[r2SCAN meta-GGA] an O vacancy with added 2 H near the interface of amorphous HfO2 on amorphous InGaZn4O7, 1.8 Å into the amorphous InGaZn4O7 from interface 1 (remark: one site in one model; shallow levels aren't counted; the passivant doesn't stay bonded at the defect): only stable charge state within the gap of amorphous InGaZn4O7 = 4 e
[HSE06 hybrid DFT] V_O near the a-Al2O3/a-InGaZn4O7 interface, site in the amorphous Al2O3 film, 1.3 Å off interface 2, bonds to 2 aluminum and 1 indium (remark: one site in one model; shallow levels aren't counted; includes a wider rearrangement of the stack; a lower structure may be missing): only stable charge state within the gap of amorphous InGaZn4O7 = 2 e